First-principles data

- ZnIrPt2 in Cmmm, #65, at the lattice parameters of Pt2NiZn: PBEsol electron-phonon interaction constant lambda 0.354, electron mean free path at 300 K 8.442 nm
- AlInN2 in Pmc21: PET-OMAD-S (machine-learned potential) elastic Debye temperature θ_D 525.6 K
- Zn4OTe3 in P-43m, #215: HSE06 (remark: doubtful) calculated band-gap energy 0.58 eV
- HfNa2SeO6 in R-3, #148: HSE06 theoretical density 6.109 g cm⁻³, average nearest-neighbor distance ⟨d_NN⟩ 1.926 Å, a-axis length 5.353 Å, unit-cell parameter c 13.13 Å, average of the 6 shortest interatomic distances from the Se site 1.777 Å
- SnSc3 in P6_3/mmc, #194: PBEsol N(E) within ~0.2 eV of E_F 1.796 states/eV per atom
- Li7TaO6 in R3, -0.75% biaxial strain in the (11-20) plane: r2SCAN strain energy 0.643 meV atom⁻¹, mean biaxial stress (tension positive) -1.508 GPa
- Hg3Sc6CdMg2 in Cmmm, #65, at the lattice parameters of Mg2CdSc6Zn3: r2SCAN (remark: without LO-TO splitting) highest Γ-point phonon frequency 307 1/cm
- KBrI2 in P63/mmc: r2SCAN ε_s 7.7
- Al7As5Sb2 in R3m, #160: vdW-DF3-opt2 (remark: doubtful) electron band mass 0.34 m₀
- AlW in Pm-3m, #221: MS1 atomic volume 15.0 Å³/atom
- Al3B3As4Sb2 in P3m1, +1.5% biaxial strain in the (0001) plane, other dimensions held: SevenNet-l3i5+D3(BJ) (machine-learned potential) lowest zone-centre optic mode frequency (negative when imaginary) 34.54 1/cm
- Cd2Ba3Sb4 in C2/m, #12: r2SCAN calculated band-gap energy 0.00 eV
- AuK5Sb2 in R-3m, #166: MACE-MPA-0+D3(BJ) (machine-learned potential) Hill shear modulus 7.71 GPa, Hill Young's modulus E_H 20.45 GPa, C11 38.07 GPa, C12 17.33 GPa, C13 6.38 GPa, C33 41.50 GPa
- LaInSe2 in R-3m, on the lattice of YInSe2: HSE06 calculated smallest valence-to-conduction band gap at the same k-point 1.171 eV
- MgCd3STe3 in R3m, #160: r2SCAN theoretical density 4.997 g cm⁻³, average nearest-neighbor distance ⟨d_NN⟩ 2.712 Å, a-axis length 4.501 Å, unit-cell parameter c 44.13 Å, average of the 4 shortest interatomic distances from the Mg site 2.777 Å
- tantalum pentoxide in Cmmm, #65, under an applied pressure of 6 GPa: PBEsol a-axis length 3.811 Å, lattice constant b 12.90 Å, unit-cell parameter c 3.839 Å, theoretical density 7.775 g cm⁻³, average nearest-neighbor distance ⟨d_NN⟩ 1.920 Å, shortest center-to-vertex distance in the O coordination polyhedron 1.888 Å; vs measured: Ta2O5 (α (tetragonal)) at ambient pressure: density = 8.37 g/cm³ (296 K)
- Zr2P2O in C2/m, #12: r2SCAN theoretical density 4.571 g cm⁻³, average nearest-neighbor distance ⟨d_NN⟩ 2.281 Å, a-axis length 11.56 Å, lattice constant b 5.236 Å, unit-cell parameter c 7.110 Å, conventional-cell β 118.4 degrees
- ZnNiAgLa in R3m, #160: PBEsol atomic volume 19.6 Å³/atom
- Ga2Al3Sb2As3 in Cm, #8, biaxially strained by -0.5% in the (001) plane: r2SCAN atomic volume 25.0 Å³/atom
- ZnLaPO in R-3m, #166, -3% axial strain in the [11-20] direction: HSE06 (remark: without LO-TO splitting) highest Γ-point phonon frequency 421 1/cm
- Y2Ir3Ga in R-3m: PBEsol atomic volume 17.5 Å³/atom
- CsRbLi4Sb2 in Pmm2: r2SCAN (remark: doubtful) direction-averaged hole mass m_h (harmonic mean) 0.393 m₀
- Ag2SiSe3 in Cmc2_1, #36: HSE06 E_form -0.36 eV/atom
- WVCN in P3m1, #156: PBEsol N(E) within ~0.2 eV of E_F 0.222 states/eV per atom, mean carrier speed at the Fermi energy 2.739 10⁵ m/s, Hill shear modulus 270.2 GPa, Hill Young's modulus E_H 651.5 GPa, C11 689.5 GPa, C12 220.7 GPa
- Al4As2PSb in I-4, on the lattice of Ga4As2PSb: PET-OMAD-S+D3(BJ) (machine-learned potential) lowest zone-centre optic mode frequency (negative when imaginary) 77.31 1/cm
- Ga2Cu2TiMg in P-3m1, #164: HSE06 calculated band-gap energy 0.00 eV
- AsSBr in P6_3mc, #186: rev-vdW-DF2 atomic volume 24.4 Å³/atom
- A15 Mo3Si in Pm-3n, on the lattice of Ti3Si: r2SCAN N(E) within ~0.2 eV of E_F 0.504 states/eV per atom
- ordered Sr0.5Ca0.5Br in R-3m, #166: HSE06 N(E) within ~0.2 eV of E_F 0.358 states/eV per atom, mean carrier speed at the Fermi energy 4.324 10⁵ m/s
- ordered CaSe0.8Te0.2 in I4/m, #87: r2SCAN (remark: doubtful) electron band mass 0.39 m₀
- Ca4SbCl5 in Immm, #71: BLYP lowest zone-centre optic mode frequency (negative when imaginary) 18.39 1/cm
- ZnHf4C2S in P-6m2, #187: MS-PBEl N(E) within ~0.2 eV of E_F 0.480 states/eV per atom